Computed values

[r2SCAN] tetragonal MnPt5Ge (space group P4/mmm, #123): μ_Mn = 4.10 Bohr magnetons, μ_Ge = -0.04 Bohr magnetons